Formula; Symmetry; System; Functional; Remark; Result
zircon-type HfSiO4; -; substitutional Ti impurity at the Hf site adjacent to a substitutional F impurity at the O site, charge -1, spin 1, about Cs symmetry, nucleus: O with 1 Si at 1.60 Å, 1 Ti at 2.11 Å and 1 Hf at 2.13 Å, 2.11 Å from the atom with the most spin; r2SCAN on HSE06 geometries; -; "quadrupole coupling eQVzz/h of ¹⁷O -2.44 MHz; net spin on the atom (in its Voronoi cell) 0.040 electrons"
MgO; Fm-3m; Na on Mg's site next to interstitial H, charge -1, spin 1/2, about C3v symmetry, nucleus: O with 1 H at 2.00 Å and 6 Mg at 2.05 to 2.19 Å, 2.0 Å from the atom with the most spin; r2SCAN on HSE06 geometries; this charge is never the stable one; "quadrupole coupling eQVzz/h of ¹⁷O -0.04 MHz; net spin on the atom (in its Voronoi cell) 0.097 electrons"
beta-Ga2O3; C2/m; substitutional Ge impurity at the Ga site adjacent to a substitutional Fe impurity at the Ga site, charge 0, spin 2, on the Ga site with 4 O at a mean 1.84 Å and the Ga site with 6 O at a mean 2.00 Å, about C1 symmetry, nucleus: O with 3 Ga at 1.85 to 2.06 Å and 1 Fe at 2.09 Å, 2.09 Å from the atom with the most spin, mean of 2 alike; PBEsol on HSE06 geometries; the sign means little, as η is near 1; quadrupole coupling eQVzz/h of ¹⁷O 2.83 MHz
sapphire (Al2O3); -; substitutional Mg impurity at the Al site adjacent to a substitutional Ca impurity at the Al site, charge -1, spin 1/2, about C1 symmetry, nucleus: O with 2 Al at 1.85 to 1.92 Å, 1 Mg at 1.99 Å and 1 Ca at 2.12 Å, with the most spin; r2SCAN on HSE06 geometries; -; "quadrupole coupling eQVzz/h of ¹⁷O -7.63 MHz; net spin on the atom (in its Voronoi cell) 0.468 electrons"
monoclinic ZrO2; P21/c; Ti on Zr's site next to a vacancy of O, charge -1, spin 1/2, on the O site with 3 Zr at a mean 2.09 Å, about C1 symmetry, nucleus: O with 3 Zr at 2.12 to 2.20 Å and 1 Ti at 2.40 Å, 2.4 Å from the atom with the most spin; r2SCAN on HSE06 geometries; -; "quadrupole coupling eQVzz/h of ¹⁷O -0.90 MHz; net spin on the atom (in its Voronoi cell) 0.011 electrons"
orthorhombic HfO2; Pca2_1; substitutional N impurity at the O site adjacent to a substitutional Al impurity at the Hf site, charge +1, spin 1/2, on the O site with 3 Hf at a mean 2.10 Å, about C1 symmetry, nucleus: O with 1 N at 1.41 Å and 2 Hf at 2.15 to 2.27 Å, 1.41 Å from the atom with the most spin; r2SCAN on HSE06 geometries; the electron may be partly the host's own; "quadrupole coupling eQVzz/h of ¹⁷O -11.8 MHz; net spin on the atom (in its Voronoi cell) 0.099 electrons"
ZrSiO4; I41/amd; vacancy of O next to a vacancy of O, charge -1, spin 1/2, about C2 symmetry, nucleus: O with 1 Si at 1.63 Å and 2 Zr at 2.14 to 2.27 Å, 4.03 Å from the atom with the most spin, mean of 2 alike; PBEsol on HSE06 geometries; "this charge is never the stable one; the sign means little, as η is near 1"; quadrupole coupling eQVzz/h of ¹⁷O -2.41 MHz
HfZrO4; Pc; substitutional Ta impurity at the Hf site adjacent to a substitutional Al impurity at the Hf site, polar orthorhombic phase, Hf and Zr in alternate (001) planes, charge +1, spin 1/2, about C1 symmetry, nucleus: O with 2 Hf at 2.02 to 2.22 Å and 1 Zr at 2.15 Å, 2.68 Å from the atom with the most spin; r2SCAN on HSE06 geometries; -; "quadrupole coupling eQVzz/h of ¹⁷O 1.65 MHz; net spin on the atom (in its Voronoi cell) 0.068 electrons"
hexagonal La2O3; P-3m1; Al on La's site next to a vacancy of O, charge -2, spin 1, on the O site with 4 La at a mean 2.39 Å, about C1 symmetry, nucleus: O with 4 La at 2.32 to 2.43 Å, 4.65 Å from the atom with the most spin, mean of 2 alike; r2SCAN on HSE06 geometries; "the ground state is unsure; probably depends on the cell's size"; "quadrupole coupling eQVzz/h of ¹⁷O 0.98 MHz; net spin on the atom (in its Voronoi cell) 0.076 electrons"
quartz (SiO2); P3_221; substitutional Ir impurity at the Si site, charge -2, spin 1/2, about C1 symmetry, nucleus: O with 2 Si at 1.59 to 1.64 Å, 4.35 Å from the atom with the most spin; r2SCAN on HSE06 geometries; -; "quadrupole coupling eQVzz/h of ¹⁷O -4.85 MHz; net spin on the atom (in its Voronoi cell) 0.003 electrons"
rutile GeO2; P4_2/mnm; substitutional Mo impurity at the Ge site, charge 0, spin 1, about D2h symmetry, nucleus: O with 3 Ge at 1.87 to 1.92 Å, 3.46 Å from the atom with the most spin, mean of 4 alike; r2SCAN on HSE06 geometries; -; "quadrupole coupling eQVzz/h of ¹⁷O 7.85 MHz; net spin on the atom (in its Voronoi cell) 0.004 electrons"
rutile TiO2; -; interstitial H atom adjacent to an interstitial H atom, charge 0, spin 1, about C1 symmetry, nucleus: O with 3 Ti at 1.87 to 2.03 Å, 7.12 Å from the atom with the most spin; DD-PBE0 on HSE06 geometries; the sign means little, as η is near 1; quadrupole coupling eQVzz/h of ¹⁷O 1.29 MHz